With DD-PBE0 on HSE06 geometries, we obtain for a zinc–iron defect pair (Zn$_{\mathrm{Si}}$–Fe$_{\mathrm{i}}$) in Si (charge -1, spin 3/2, about C3v symmetry, nucleus: Si with 4 Si at 2.34 to 2.37 Å, 4.44 Å from the atom with the most spin, mean of 6 alike) an integrated spin magnetization in the atom's Voronoi volume of 0.010 electrons.
Calculations on a chromium-on-silicon substitution (Cr$_{\mathrm{Si}}$) in 4H-CSi (4H polytype, charge -2, spin 2, on the quasi-cubic site of Si, about C3v symmetry, nucleus: Si with 4 C at 1.81 to 1.90 Å, 3.08 Å from the atom with the most spin, mean of 6 alike) with DFT-HSE06 yield an integrated spin magnetization in the atom's Voronoi volume of 0.035 electrons, a N$_s$↑ − N$_s$↓ in the atom's PAW sphere of 0.004 electrons, a PAW-sphere p spin population of the atom of 0.005 electrons and a d-projected spin magnetization within the atom's PAW sphere of 0.006 electrons.
With r²SCAN on HSE06 geometries, we obtain for a boron-on-silicon substitution (B$_{\mathrm{Si}}$) in β-N$_4$Si$_3$ (P6$_3$/m) (charge 0, spin 1/2, about Cs symmetry, nucleus: Si with 4 N at 1.73 to 1.74 Å, 3.41 Å from the atom with the most spin, mean of 4 alike) an integrated spin magnetization in the atom's Voronoi volume of 0.000 electrons.
Calculations on a nitrogen–silicon defect pair (N$_{\mathrm{O}}$–Si$_{\mathrm{Hf}}$) in monoclinic HfO$_2$ (P2$_1$/c) (charge +2, spin 1/2, on the O site with 3 Hf at a mean 2.08 Å, about C1 symmetry, nucleus: Si with 4 O at 1.71 to 1.78 Å and 1 N at 1.82 Å, part of the defect, 1.82 Å from the atom with the most spin) with DD-PBE0 on HSE06 geometries yield an integrated spin magnetization in the atom's Voronoi volume of -0.002 electrons.
With r²SCAN on HSE06 geometries, we obtain for an aluminum–nitrogen defect pair (Al$_{\mathrm{Si}}$–N$_{\mathrm{O}}$) in α-quartz O$_2$Si (P3$_2$21) (charge +1, spin 1/2, about C1 symmetry, nucleus: Si with 3 O at 1.59 to 1.63 Å and 1 N at 1.82 Å, 1.82 Å from the atom with the most spin) an integrated spin magnetization in the atom's Voronoi volume of 0.005 electrons.